First-principles data

Within r2SCAN+rVV10, a freestanding GaN thin film with (0001) orientation and 6 cation layers derived from the wurtzite structure (P63mc) (2×2 cell, with 4 × (OH⁻ added on the positive face and H⁺ added on the negative face) per 35 Å² cell) (remark: not checked against measurements; the relaxation didn't fully converge) is found to have an average bond length of μ4-O in the interior of the film of 2.10 Å and a mean Bader charge on O with 4 cation neighbors, film interior of -1.31 e.

Within r2SCAN with semicore states, a Ga atom (bonded to 4 O at 1.81 to 1.93 Å) in Ga-Zn-O in the amorphous phase (Ga:Zn at. ratio 1:1) (defect-free, quenched sample 8) (remark: such values missed their lab check; a learned potential made the glass; the sign means little, as η is near 1) is found to have a ⁷¹Ga QCC (C_Q) of 13.7 MHz.

gallium antimonide [F-43m] (in shear on (111) along [1-10], other stresses relaxed) was studied in GGA-PBEsol (remark: not checked against measurements), where its engineering shear strain γ_m corresponding to the stress maximum equals 24.5 %.

Within optB88-vdW//rev-vdW-DF2, the reaction N2O* → NO* + N* on Mo(110) precovered with 10.7 CO per nm² (1.12 nm² cell) (remark: the same calculation in rev-vdW-DF2 missed its lab check on clean surfaces' barriers; the barrier may be too high, as the path starts above the reactants' lowest state) is found to have a reverse barrier height, E_b,rev, from products at infinite separation on the surface of 1.93 eV.

amorphous solid Ru36Si54O10 (melt-quenched, atoms at rest) was studied in r2SCAN + Kubo-Greenwood on PBEsol geometries (remark: this method missed its lab check on glasses; the true value may be far higher, owing to localization; glasses richer in Si come out far too low; its elements have begun to separate, so it may depend on the cell's size; a learned potential made the glass), where its residual electrical resistivity ρ_res equals 618 μΩ-cm.

Within HISS, an O vacancy with added 2 F near the interface of La-doped HfO2/SiO2 on Si(001) (0.2 Å into the amorphous HfO2 from interface 2, the first interface of SiO2 with HfO2) (remark: one site in one model; includes a wider rearrangement of the stack; a lower structure may be missing; not checked against measurements) is found to have a binding energy of 2 F atoms with respect to free atoms, positive for bound, Fermi level at the Si valence-band edge of 8.30 eV, an E_b(2 F), free-atom reference, positive if bound, E_F = E_VBM + E_g/2 of Si of 9.70 eV and an energy to remove 2 F atoms to the free-atom limit, Fermi level at the bottom of the Si conduction band of 11.11 eV.

The etch step (*Si)2(*SiF)SiF + Cl2(g) → (*Si)2SiClF + *SiClF (Cl2 breaking the Si-Si dimer bond) on silicon (100) surface in the 2×1 reconstruction with one fluorine atom at each end of every dimer (1.18 nm² cell) was studied in HSE06-D3(BJ)//r2SCAN+rVV10 with a ωB97M-V cluster correction (remark: r2SCAN+rVV10 missed its lab check on barriers; a lower path may exist; for an etchant aimed at that atom, though a free one may go elsewhere; the molecule's second half may instead land elsewhere or escape), where its reverse barrier equals 4.36 eV.

Within r²SCAN, an O atom (bonded to 1 In and 2 Ga; to 2 In and 2 Ga without the defect; 3.14 Å from the defect) at an O vacancy holding one H (charge +1; as H on metal; the missing O was bonded to 3 In; nearest metals In at 2.0 Å, In at 2.1 Å, In at 2.4 Å, Ga at 3.1 Å and Zn at 3.3 Å) in amorphous mixed oxide of indium, gallium and zinc in the atomic proportions 2:3:1 (remark: such values missed their lab check; a learned potential made the glass) is found to have a ¹⁷O quadrupolar coupling constant C_Q of 4.90 MHz and a quadrupolar asymmetry parameter η_Q of 0.47.

an O vacancy near the interface of orthorhombic Hf0.5Zr0.5O2(100) on amorphous Al2O3 (2.8 Å into the orthorhombic Hf0.5Zr0.5O2 from interface 2, at a site bonded to 2 Hf + 2 Zr) was studied in HSE (remark: one site in one model; shallow levels aren't counted), where its thermodynamically stable charge state at E_F = E_VBM of orthorhombic Hf0.5Zr0.5O2 equals 2 e and its thermodynamically stable charge state at E_F = E_CBM of orthorhombic Hf0.5Zr0.5O2 equals -2 e.

Within r2SCAN+rVV10, the band of the Ir-Si stretch of Si bonded to three C and Ir (mixed with the skeletal bend at Si bonded to three C and Ir; one mode per cell) at the reacting site after the step SiHMe3 → SiMe3* + H* on bare Ir(111) (1.0 nm² cell) (remark: such values missed their lab check in r2SCAN+rVV10; the product may have lower forms) is found to have a harmonic vibrational frequency of 311 cm-1 and a harmonic wavenumber ν̃ of the deuterated analogue (D instead of H) of 284 cm-1.

The C_P–H_i pair in ZB indium(III) phosphide (charge 0, atom: In with 1 C at 2.22 Å and 3 P at 2.58 to 2.60 Å, 2.2 Å from the defect) was studied in PBEsol ΔSCF on r2SCAN geometries (remark: such values missed their lab check, which had only other elements; one k-point can split like atoms by about 0.3 eV), where its In 3d core-level shift relative to the perfect crystal equals -0.21 eV.

the aqueous cleavage of the Si-N bond of Si(NH2)3-NHBH2 (a cluster model of SiBN) by water (helped by H3PO4) (3 further explicit waters, etchant at 1 mol/L, associative path) was studied in ωB97M-V/C-PCM//B3LYP-D4 (remark: this method missed its lab check; probably overstates the barrier, as another protonated group would leave first; ωB97M-V's Si-N barriers are far below those from measured etch rates), where its Gibbs energy of activation at 25 °C taken as the largest increase from the reactants or any preceding minimum on or off the reaction path equals 122.3 kJ mol⁻¹ and its common logarithm of the transition-state theory (TST) rate per bond per second in 1 molar etchant at 25 °C equals -8.6.

An O atom (bonded to 2 Ga and 2 Zn; 3.24 Å from the defect) at an O vacancy holding two H (charge +2; as one H on metal and a hydroxyl; the missing O was bonded to 3 In and 1 Zn; nearest metals Zn at 1.9 Å, In at 2.1 Å, In at 2.2 Å, Ga at 3.7 Å and In at 3.8 Å) in amorphous In-Ga-Zn oxide (In:Ga:Zn = 2:1:2) was studied in r²SCAN (remark: not checked against measurements; a learned potential made the glass; without the cell's charged background, about 0.2 eV higher per unit of positive charge; with the core hole its sign may differ), where its initial-state chemical shift of the O 1s binding energy from its mean in the defect-free film equals -0.10 eV and its defect-induced initial-state shift in the O 1s binding energy of the same atom equals 0.30 eV.

The reaction Zr* + 4 F* + 2 C2H6(g) → Zr vacancy + ZrF2(C2H5)2(g) + 2 HF(g) at a top Zr atom (originally bonded to 6 F; already out on the surface, 6.4 Å from its lattice site) on fluorinated monoclinic ZrO2(-111), with 18.0 F per nm² (in a rebuilt form of the surface, 1.33 nm² cell) was studied in ωB97M-V//r2SCAN+rVV10 (remark: r2SCAN+rVV10 missed its lab check on which materials etch; the surface has many rebuilt forms, and lower ones may exist; the surface is metastable, as it has a lower form), where its total reaction energy per atom removed equals 7.46 eV.

Within BEEF-vdW on rescaled rev-vdW-DF2 geometries, subsurface S interstitial in Pd(100) (1.6 S atoms/nm², most stable site up to 2.15 Å deep) (remark: the same calculation in rev-vdW-DF2 missed its lab check on pure metals; a host atom moved far off its site) is found to have an E_abs (S reference: H2S(g) − H2(g), exothermic if < 0) of -0.24 eV and an E_rel with respect to S_ads of 1.82 eV.

The F_O–Ti_Hf pair in monoclinic hafnium dioxide [P2_1/c] (charge -1, spin 1, on the O site with 3 Hf at a mean 2.08 Å, about C1 symmetry, nucleus: Ti with 6 O at 2.13 to 2.34 Å and 1 F at 2.22 Å, part of the defect and with the most spin) was studied in HSE (remark: transition-metal guests' couplings missed their lab check; much of the isotropic part may be the PAW potential's error; the orbital term is left out, and may be large), where its principal value of A(⁴⁷Ti) with the smallest magnitude equals 36.2 MHz, its ⁴⁷Ti principal hyperfine coupling constant (intermediate in magnitude) equals 43.3 MHz, its ⁴⁷Ti principal hyperfine coupling constant (largest in magnitude) equals 48.2 MHz and its core-polarization (CP) term of the ⁴⁷Ti contact hyperfine interaction equals 51.0 MHz.

Within r2SCAN with HSE06 band edges, Fe on Ge's site in rutile GeO2 [P42/mnm] (remark: a further charge may be stable; this method missed its lab check) is found to have a highest stable charge state of 1 e and a lowest stable defect charge state of -1 e.

the reaction Rh(EtCp)(cod)* → Rh(cyclo[CH2CH2CHCHCH2CHCHCH])(EtCp)* + H* on Rh(211) (cod: 1,5-cyclooctadiene) was studied in harmonic transition-state theory on r2SCAN+rVV10//rev-vdW-DF2 (remark: the same calculation in rev-vdW-DF2 missed its lab check on barriers; an adsorbate's ring lies on the surface, and has nearly left its metal; the slab's lower magnetic state isn't used), where its log10 of the forward rate constant in s⁻¹ at 200 °C equals 8.7, its log10 of the forward rate constant in s⁻¹ at 300 °C equals 9.5, its log10 of the forward rate constant in s⁻¹ at 400 °C equals 10.1 and its base-10 logarithm of the per-site reverse rate constant in s⁻¹ at 300 °C and unit coverages equals -1.7.

An ordered alloy with Te on 1 of 16 Cu sites in Cu [Fm-3m] (neutral Cu15Te cell of symmetry Im-3m) was studied in r²SCAN (remark: good to about 1 Å³), where its (V_alloy − V_host) per Te atom equals 13.5 Å3.

An O atom (bonded to 1 In and 2 Zn; to 1 In and 3 Zn without the defect; 3.17 Å from the defect) at interstitial H (charge -1; as H on metal; nearest metals Zn at 1.7 Å, Zn at 1.7 Å, Zn at 1.9 Å, Zn at 3.1 Å and Zn at 3.2 Å) in In-Zn-O in the amorphous phase (In:Zn at. ratio 1:5) was studied in r²SCAN (remark: such values missed their lab check; a learned potential made the glass; usually not the lowest form at this charge), where its ¹⁷O quadrupolar coupling constant C_Q equals 1.50 MHz and its quadrupolar asymmetry parameter η_Q equals 0.48.

Within ωB97M-V/SMD//B3LYP-D4, the hydrolytic Si–N bond cleavage in the silicon nitride model cluster Si(NHSiH3)2F–NHSiH3 by water with CH₃COOH assistance in the aqueous phase (3 further explicit waters, etchant at 1 mol/L, associative path) (remark: this method missed its lab check; ωB97M-V's Si-N barriers are far below those from measured etch rates) is found to have an overall free-energy barrier ΔG‡ (25 °C, largest climb from the reactants or any earlier minimum) of 40.9 kJ mol⁻¹, a common logarithm of the transition-state theory (TST) rate per bond per second in 1 molar etchant at 25 °C of 5.6 and a base-10 logarithm of the second-order rate constant per bond in L/(mol·s) from the Eyring equation at 25 °C and infinite dilution of 5.6.

O on N's site next to O on N's site in wurtzite AlN [P63mc] (charge +1, spin 1/2, about Cs symmetry, nucleus: Al with 3 N at 1.88 to 1.91 Å and 1 O at 1.98 Å, 2.96 Å from the atom with the most spin, mean of 2 alike) was studied in r2SCAN on HSE06 geometries (remark: this charge is never the stable one), where its e²qQ/h of ²⁷Al equals 10.4 MHz and its net spin within the atom's Voronoi cell equals 0.107 electrons.

Within r2SCAN on r2SCAN+rVV10 geometries, 2H-WSe2 (P63/mmc) with Sb on 2.08% of the Se sites (6.7×10²⁰ cm⁻³) (bulk layered crystal, periodic array of neutral dopants, at the undoped r2SCAN+rVV10 lattice, no spin-orbit coupling) (remark: not checked against measurements) is found to have an energy of the VBM above the Fermi level for the undoped host at the same hole concentration, assuming rigid bands of 0.294 eV and a density of states at E_F with the host bands unperturbed and E_F shifted to give the same hole concentration of 5.3e+21 per eV per cm³.

The ligand transfer F* + AlCl(CH3)2 → Cl* + AlF(CH3)2, which hands Cl to a top Zr atom (originally bonded to 5 F and 3 O; already with 1 Cl in place of as many F) on fluorine-terminated m-ZrO2(-111) with a F surface density of 18.0 nm⁻² (1.33 nm² cell) was studied in RPBE//r2SCAN+rVV10 (remark: not checked against measurements; the ligand ends on another atom; the starting surface has a lower form; the surface is metastable, as it has a lower form), where its reaction energy at infinite separation of both reactants and products equals 0.20 eV and its desorption energy of the volatile product equals -0.43 eV.

Pca2₁ ZrO2 with 12.5% Ce on the cation sites ((001) film at -2% biaxial strain, one quasi-random Zr28Ce4O64 cell, uniform polarization reversal through the tetragonal structure) was studied in HSE06 on r2SCAN+rVV10 geometries (remark: not checked against measurements), where its polarization switching barrier equals 22.9 meV per formula unit.

Within LAK on r2SCAN geometries, a Zn atom (bonded to 4 O; to 5 O without the defect; 2.08 Å from the defect) at an O vacancy (charge +2; the missing O was bonded to 2 In and 2 Zn; nearest metals Zn at 2.1 Å, Zn at 2.2 Å, In at 2.3 Å, In at 2.8 Å and In at 3.3 Å) in amorphous In-Zn oxide (In:Zn = 1:1) (remark: such values missed their lab check; a learned potential made the glass) is found to have a C_Q (e²qQ/h) of ⁶⁷Zn of 10.9 MHz.

an O vacancy with added 2 F near the interface of SiO2 on Si0.75Ge0.25(001) strained to Si (0.3 Å into the Si0.75Ge0.25 from interface 1) was studied in HSE (remark: one site in one model; shallow levels aren't counted; includes a wider rearrangement of the stack), where its charge state stable throughout the band gap of Si0.75Ge0.25 equals 0.00 e.

Mg on Si's site in 3C-SiC [F-43m] (net spin 1 μB at charge -1 and 0 μB at charge -2) was studied in DD-r2SCAN (remark: such values missed their lab check), where its PL FWHM (0 K, electron capture, initial charge -1) equals 0.45 eV and its free-to-bound emission linewidth at 0 K (hole capture in charge state -2) equals 0.38 eV.

Within harmonic transition-state theory on RPBE//rev-vdW-DF2, the reaction Ru(C6H6)* → Ru(cyclo[CCHCHCHCHCH])* + H* on Ru/Si-terminated CsCl-type RuSi(110) precovered with 14.4 Si per nm² (0.97 nm² cell) (remark: the surface itself rearranges; the barrier may be too low, as DFT didn't follow the whole path) is found to have a log10 of the forward rate constant in s⁻¹ at 200 °C of -6.6, a log10 of the forward rate constant in s⁻¹ at 300 °C of -3.1, a log10 of the forward rate constant in s⁻¹ at 400 °C of -0.6 and a base-10 logarithm of the per-site reverse rate constant in s⁻¹ at 300 °C and unit coverages of 1.4.

Within RPBE//rev-vdW-DF2, dissociation of adsorbed Al(iPr-amd)(CH3)2 into adsorbed Al(CH3)2 and adsorbed iPr-amd on Al-terminated NiAl(100) (iPr-amd: N,N'-diisopropylacetamidinate) is found to have a saddle-point energy with respect to the gaseous reactant of 0.79 eV.

Within r2SCAN+rVV10, the ligand transfer Cl* + CH3COOH → CH3COO* + HCl, which hands CH3COO to a top Mg atom (originally bonded to 5 Cl) on MgCl2(10-14) (1.56 nm² cell) is found to have a length of the O–Mg bond formed in the reaction, in the product geometry of 1.92 Å.

Within LAK on r2SCAN geometries, an O atom (bonded to 1 In and 3 Zn; 3.19 Å from the defect) at interstitial H (charge +1; as a hydroxyl; nearest metals Zn at 2.2 Å, Zn at 2.4 Å, Zn at 2.4 Å, Zn at 2.5 Å and Zn at 3.2 Å) in amorphous mixed oxide of indium, gallium and zinc in the atomic proportions 2:1:3 (remark: such values missed their lab check; a learned potential made the glass; includes a lasting rearrangement of the glass) is found to have a ¹⁷O quadrupolar coupling constant C_Q of -1.87 MHz.